clean GaSb(110), reaction Mg (adatom) + Ga (top layer) → Mg (top layer) + Ga (adatom) (an adatom's exchange into the top layer), 1.58 nm² cell / rev-vdW-DF2//r²SCAN+rVV10 (remark: not checked against measurements) / activation energy 0.65 eV / activation energy of the reverse reaction 0.51 eV / overall energy barrier (largest rise from any state to a later one) 0.68 eV
OH/NH-covered β-Si3N4(0001), with 6.0 OH nm⁻² and 6.0 NH nm⁻², reaction Ru(acac)2(CO)2 → Ru(acac)2(CO)* + CO (Ru(acac)2(CO)2 = bis(acetylacetonato)dicarbonylruthenium), 1.50 nm² of surface per supercell / HSE06-D3(BJ)//r²SCAN+rVV10 (remark: r2SCAN+rVV10 missed its lab check on barriers; a lower path may exist; the saddle may be that of another motion; the slab has a lower form) / E_a from the adsorbed state 1.90 eV / transition-state energy relative to the separated reactants 0.95 eV
α-cristobalite SiO2(101) with 4.9 Q3 silanols (single Si-OH) per nm², reaction O-Mo(NtBu)2(NMe2)* + H2S → O-Mo(NtBu)2(SH)* + HNMe2 (co-reactant's ligand exchange; following O-H* + Mo(NtBu)2(NMe2)2 → O-Mo(NtBu)2(NMe2)* + HNMe2; the grafted Mo is bonded to one O of the surface), slab model with a 1.63 nm² lateral cell / RPBE//r²SCAN+rVV10 (remark: r2SCAN+rVV10 missed its lab check on barriers) / E_a from an intermediate 0.13 eV / transition-state energy relative to the separated reactants 0.30 eV / ΔE‡_rev (referenced to an intermediate) 0.09 eV / max(E_j − E_i) over all states i and later states j of the reaction path, including the desorbed state 0.46 eV
clean W(110), reaction Mo(PhEt)2 → C16H19Mo* + H* (by C-H scission; Mo(PhEt)2 = bis(ethylbenzene)molybdenum) at a full inhibitor layer of bis(dimethylamino)dimethylsilane (bound by SiMe2(NMe2)2 → SiC4H12N* + C2H6N*; 1.3 per nm²), less one molecule per cell,, 1.48 nm² of surface per supercell / optB88-vdW//r²SCAN+rVV10 (remark: not checked against measurements; crowded by its periodic images) / E_a from the adsorbed state 0.87 eV
otherwise unpassivated Si(001)-(2×1), reaction SiHCl* → Si* + HCl(g) (elimination from an adsorbed fragment; the group's Cl leaves with one of its own H atoms) bridging neighbouring atoms of two dimers in one row (Si and Si), slab model with a 2.36 nm² lateral cell / HSE06-D3(BJ)//r²SCAN+rVV10 (remark: not checked against measurements; a state with two lone dangling bonds may have a lower, spin-polarized form; the products lie above the transition state; the saddle covers only part of the step) / activation energy 1.16 eV / max(E_j − E_i) over all states i and later states j of the reaction path, including the desorbed state 2.11 eV
bare rutile TiO2(110), reaction HfCl4 → HfCl3* + Cl* (dissociative adsorption), slab model with a 1.15 nm² lateral cell / RPBE//r²SCAN+rVV10 (remark: r2SCAN+rVV10 missed its lab check on barriers; sensitive to the slab's thickness) / activation barrier from the adsorbed state -0.27 eV / transition-state energy relative to the separated reactants -0.21 eV / activation energy of the reverse reaction 0.01 eV / overall energy barrier (largest rise from any state to a later one) 0.05 eV
clean Si(001)-2×1, reaction SiH3CH3(g) → SiH2CH3* + H* (dissociative adsorption; SiH2CH3 goes to the As atom and H to the Si atom) at the two atoms of one dimer (bare Si and bare As), 2.36 nm² cell / HSE06-D3(BJ)//r²SCAN+rVV10 (remark: r2SCAN+rVV10 missed its lab check on barriers; its electronic state is in doubt) / activation barrier from the adsorbed state 0.71 eV / transition-state energy relative to the separated reactants 0.07 eV / activation energy of the reverse reaction 1.59 eV
otherwise H-covered (0001) surface of 4H-SiC, reaction SiH3Cl(g) → SiH3* + Cl* (dissociative adsorption) at two neighbouring top atoms (bare Si and bare Si), slab model with a 0.98 nm² lateral cell / r²SCAN+rVV10 (remark: this method missed its lab check on barriers; a spin crossing wasn't calculated; its electronic state is in doubt) / activation barrier from the adsorbed state 0.25 eV / transition-state energy relative to the separated reactants 0.00 eV / activation energy of the reverse reaction 3.18 eV / overall energy barrier (largest rise from any state to a later one) 0.25 eV
Ge(100)-(2×1), with one SH and one H on each dimer, and every SH on the same side of the row, reaction S-H* + Hf(NMe2)4 → S-Hf(NMe2)3* + HNMe2 (first ligand exchange), 1.28 nm² cell / RPBE//r²SCAN+rVV10 (remark: r2SCAN+rVV10 missed its lab check on barriers; a barrierless path may exist; the reference surface relaxed to a lower form) / activation barrier from the adsorbed state 0.08 eV / transition-state energy relative to the separated reactants 0.67 eV / energy barrier of the reverse surface reaction, from adsorbed products 0.48 eV / max(E_j − E_i) over all states i and later states j of the reaction path, including the desorbed state 0.67 eV
otherwise bare InP(001)-(2×4) with surface heterodimers, reaction H2(g) + CH3* → H* + CH4(g) (exchange with a surface group; the molecule's H atom bonds to the surface group's C atom, and the rest of the molecule stays on the surface) at a surface In atom, H on an adjacent P, 2.77 nm² surface cell / ωB97M-V//r²SCAN+rVV10 (remark: not checked against measurements) / activation barrier from the adsorbed state 1.90 eV / transition-state energy relative to the separated reactants 1.84 eV / energy barrier of the reverse surface reaction, from adsorbed products 2.47 eV
amorphous WO3 with 4.1 OH per nm² (a model of tungsten's native oxide), reaction RuO4 → RuO4 (which only trades O with the surface, and is left with no bond to it), 1.46 nm² cell / ωB97M-V//r²SCAN+rVV10 (remark: r2SCAN+rVV10 missed its lab check on barriers; its electronic state is in doubt; one patch of a glass that a learned potential made; the saddle covers only part of the step; the saddle may be that of another motion) / E_a from the adsorbed state 1.46 eV / transition-state energy relative to the separated reactants 0.81 eV
hydroxylated monoclinic ZrO2(-111), with 4.5 bridging OH per nm², reaction O-H* + Zr(NEtMe)4 → O-Zr(NEtMe)3* + HNEtMe (first ligand exchange), 1.33 nm² cell / HSE06-D3(BJ)//r²SCAN+rVV10 (remark: r2SCAN+rVV10 missed its lab check on barriers; crowded by its periodic images) / activation barrier from the adsorbed state 0.42 eV / transition-state energy relative to the separated reactants -2.24 eV / energy barrier of the reverse surface reaction, from adsorbed products 0.99 eV
clean Ru(0001), reaction Zr(NMe2)4 → C8H23N4Zr* + H* (by C-H scission; Zr(NMe2)4 = tetrakis(dimethylamido)zirconium), 1.01 nm² of surface per supercell / RPBE//r²SCAN+rVV10 (remark: r2SCAN+rVV10 missed its lab check on barriers; crowded by its periodic images) / E_a from the adsorbed state 0.48 eV / transition-state energy relative to the separated reactants 0.74 eV
otherwise Cl-terminated Si(001)-(2×1) with rebonded SB steps, reaction Cl* + H* → HCl(g) (recombinative desorption) at two neighbouring rebonded atoms at a step's foot (Si-Cl and Ge-H), slab model with a 4.73 nm² lateral cell / RPBE//r²SCAN+rVV10 (remark: r2SCAN+rVV10 missed its lab check on barriers; the saddle may be that of another motion) / activation energy 2.09 eV / energy barrier of the reverse surface reaction, from adsorbed products 0.05 eV / max(E_j − E_i) over all states i and later states j of the reaction path, including the desorbed state 2.31 eV
amorphous Ta2O5 with 4.7 OH/nm², reaction MoF6 → MoF5* + F* (with one of the surface's O pulled off it and onto the Mo in the product's settled form), 1.27 nm² of surface per supercell / optB88-vdW//r²SCAN+rVV10 (remark: r2SCAN+rVV10 missed its lab check on barriers; includes a surface proton's move; one patch of a glass that a learned potential made; the slab has a lower form) / E_a from the adsorbed state 0.53 eV
clean Mo(110), reaction C4H10N* → C4H9* + HN* at a full inhibitor layer of butylamine (bound by BuNH2 → C4H10N* + ½ H2; 5.9 per nm²), 1.54 nm² of surface per supercell / optB88-vdW//r²SCAN+rVV10 (remark: r2SCAN+rVV10 missed its lab check on layers' densities and losses) / activation barrier 1.34 eV
Ge(110) with H termination away from the reaction site, reaction Br* + H* → HBr(g) (recombinative desorption) at two bonded surface atoms (Ge-Br and Sn-H), slab model with a 1.36 nm² lateral cell / r²SCAN+rVV10 (remark: this method missed its lab check on barriers) / activation energy 1.68 eV / energy barrier of the reverse surface reaction, from adsorbed products 0.14 eV / max(E_j − E_i) over all states i and later states j of the reaction path, including the desorbed state 1.84 eV
amorphous InGaZnO4 with 6.9 OH/nm², reaction O-ZnEt* + H2O → O-Zn(OH)* + C2H6 (co-reactant's ligand exchange; following O-H* + ZnEt2 → O-ZnEt* + C2H6; the grafted Zn is bonded to two O of the surface), slab model with a 1.16 nm² lateral cell / rev-vdW-DF2//r²SCAN+rVV10 (remark: r2SCAN+rVV10 missed its lab check on barriers; one patch of a glass that a learned potential made; the barrier may be largely the molecule's release from another site) / activation barrier from the adsorbed state 1.43 eV / transition-state energy relative to the separated reactants 0.59 eV / energy barrier of the reverse surface reaction, from adsorbed products 1.01 eV
amorphous Al2O3 with 7.2 OH/nm², reaction C10H23OSi* + H* → C10H24OSi at a full inhibitor layer of (dimethylamino)dimethyl(octyl)silane (bound by SiMe2(nOct)(NMe2) + H* → SiC10H23* + C2H7N; 2.7 per nm²), 1.11 nm² of surface per supercell / r²SCAN+rVV10 (remark: this method missed its lab check on layers' densities and losses; crowded by its periodic images; one patch of a glass that a learned potential made; the slab has a lower form) / activation barrier 0.39 eV
bare (100) face of TiN, reaction [C4H12NSi]* + Mo(NMe2)4 → NMe2* + [C4H12NSi]Mo(NMe2)3* (Mo(NMe2)4 = tetrakis(dimethylamido)molybdenum) at a full inhibitor layer of bis(dimethylamino)dimethylsilane (bound by SiMe2(NMe2)2 → SiC4H12N* + C2H6N*; 1.1 per nm²), 1.78 nm² of surface per supercell / rev-vdW-DF2//r²SCAN+rVV10 (remark: not checked against measurements; a higher saddle may lie on the way; from a constrained structure, not a true saddle; its electronic state is in doubt) / E_a from the adsorbed state 4.17 eV
otherwise clean GaP(001)-2×4 with mixed dimers, reaction H* + H* → H2(g) (recombinative desorption) at the two atoms of one dimer (Ga-H and P-H), 2.36 nm² cell / rev-vdW-DF2//r²SCAN+rVV10 (remark: r2SCAN+rVV10 missed its lab check on barriers; a higher saddle may lie on the way; the surface rearranged as it relaxed) / activation energy 1.33 eV / energy barrier of the reverse surface reaction, from adsorbed products 0.96 eV
otherwise unpassivated GaAs(110) surface, reaction C2H5* → H* + C2H4(g) (β-hydride elimination; the group's β H atom goes to a surface As atom that is bonded to its site) at two bonded surface atoms (Ga-C2H5 and bare As), slab model with a 1.35 nm² lateral cell / RPBE//r²SCAN+rVV10 (remark: not checked against measurements) / activation energy 1.63 eV / energy barrier of the reverse surface reaction, from adsorbed products 0.52 eV / max(E_j − E_i) over all states i and later states j of the reaction path, including the desorbed state 1.63 eV
bare (110) face of NiAl, reaction aniline → C6H6N* + H* (by C-H scission), 0.92 nm² of surface per supercell / RPBE//r²SCAN+rVV10 (remark: r2SCAN+rVV10 missed its lab check on barriers) / E_a from the adsorbed state 1.35 eV / transition-state energy relative to the separated reactants 1.34 eV
clean (001)-oriented slab of monoclinic HfO2, etch step CH2F2(g) → CH2F (on 1 Hf and 1 O) + F (on 2 Hf) (CH2F2 breaking its C-F bond), periodic surface cell, 1.06 nm² in area / r²SCAN+rVV10 (remark: not checked against measurements; the surface is metastable, as it has a lower form) / intrinsic activation energy (relative to the adsorbed reactant) 1.04 eV / transition-state energy relative to the separated reactants 0.21 eV / activation energy of the reverse reaction 3.73 eV
model native oxide of Cu: Cu2O(100), bridging OH coverage 5.6 per nm², reaction O-H* + RuCpEt(CO)2 → O-RuEt(CO)2* + CpH (RuCpEt(CO)2 = dicarbonyl(cyclopentadienyl)(ethyl)ruthenium), 1.43 nm² of surface per supercell / HSE06-D3(BJ)//r²SCAN+rVV10 (remark: r2SCAN+rVV10 missed its lab check on barriers; a higher saddle may lie on the way) / E_a from the adsorbed state 1.72 eV / transition-state energy relative to the separated reactants 0.79 eV
bare Cu(111), reaction CH3S* → CH3* + S* at a full inhibitor layer of methanethiol (bound by MeSH → CH3S* + ½ H2; 6.1 per nm²), 1.48 nm² cell / r²SCAN+rVV10 (remark: this method missed its lab check on layers' densities and losses) / activation barrier 1.35 eV
clean Pt(111), reaction aniline → NHPh* + H* (by N-H scission), 1.07 nm² of surface per supercell / r²SCAN+rVV10 (remark: this method missed its lab check on barriers; its electronic state is in doubt) / E_a from the adsorbed state 1.08 eV / transition-state energy relative to the separated reactants -1.59 eV
hydroxylated β-Ga2O3(010) with 5.8 terminal and 5.8 bridging OH/nm², reaction O-H* + MgCp2 → O-Mg(C5H5)* + CpH (first ligand exchange), slab model with a 1.37 nm² lateral cell / RPBE//r²SCAN+rVV10 (remark: r2SCAN+rVV10 missed its lab check on barriers; a higher saddle may lie on the way) / activation barrier from the adsorbed state 0.26 eV / transition-state energy relative to the separated reactants 0.61 eV / energy barrier of the reverse surface reaction, from adsorbed products 0.81 eV / max(E_j − E_i) over all states i and later states j of the reaction path, including the desorbed state 0.61 eV
Al(111) with 8.2 F per nm² on its terrace, etch step *AlF + *F → AlF2(g) (the Al is an adatom, and takes F from the terrace), 1.10 nm² cell / RPBE//r²SCAN+rVV10 (remark: not checked against measurements; other bonds change too) / activation energy from the initial state 0.07 eV / transition-state energy relative to the adsorbed products 0.60 eV